With r²SCAN, we obtain for an O atom (bonded to 1 In and 2 Ga; 3.91 Å from the defect) at an O vacancy (charge +2; the missing O was bonded to 3 Ga; nearest metals Ga at 1.4 Å, Ga at 2.2 Å, Ga at 2.4 Å, Ga at 3.4 Å and Ga at 3.5 Å) in non-crystalline In-Ga oxide of metal composition In:Ga = 1:5 (remark: not checked against measurements; a learned potential made the glass; the structure isn't a minimum in HSE06; includes a lasting rearrangement of the glass; without the cell's charged background, about 0.2 eV higher per unit of positive charge; with the core hole its sign may differ) an initial-state O 1s core-level binding energy shift relative to the O average in the defect-free film of 0.55 eV and an O 1s binding energy shift without final-state effects, relative to the same atom in the absence of the defect of 0.42 eV.
Calculations on aqueous [Pb(C2H3O2)2(H2O)] (roughly square pyramidal, singlet, ligand bound by 4 carboxyl O; ligand, in any protonation state: acetate) with B3LYP-D4/C-PCM with 12 explicit outer waters yield a ⟨r(Pb–O_carboxyl)⟩ of 2.617 Å, an average Pb–O$_{w}$ bond distance of 2.507 Å, a total number of HBs donated to the outer solvating waters of 2 and a no. of H-bonds accepted from outer H₂O of 5.
Calculations on the reaction O-GaMe2* + N2O → O-GaMe(OMe)* + N2 (oxidant's insertion; following O-H* + GaMe3 → O-GaMe2* + CH4; the grafted Ga is bonded to one O and one OH of the surface) on α-cristobalite SiO$_{2}$(101) surface with 4.9 single silanol groups/nm² (simulation cell of area 1.63 nm²) with HSE06-D3(BJ)//r2SCAN+rVV10 with a CCSD(T) cluster correction (remark: not checked against measurements) yield an E$_{a}$ (from the adsorbed state) of 2.11 eV, a transition state energy E$_{TS}$ referenced to the non-interacting reactants of 1.85 eV, a backward activation energy from the adsorbed product complex of 5.41 eV and an overall barrier for reaction and desorption, taken as the largest uphill energy difference from any earlier to any later state of 2.11 eV.
With HSE06 on r2SCAN geometries, we obtain for Fe_Si at a 90° Si-core Shockley partial on the (0001) basal plane of carborundum (P6$_{3}$mc) (4H polytype, Burgers vector 1/3⟨1-100⟩, line along ⟨11-20⟩, glide plane (0001), core structure: glide set, with the double-period reconstruction, one defect per 12.3 Å of line) (remark: the same calculation in r2SCAN missed its lab check in Si) an E$_{b}$ to the dislocation (E$_{b}$ > 0 attractive), E$_{F}$ − E$_{VBM}$ = 0.6 eV of 2.44 eV and an E$_{b}$ to the dislocation (E$_{b}$ > 0 attractive), E$_{F}$ − E$_{VBM}$ = 2.91 eV of 1.20 eV.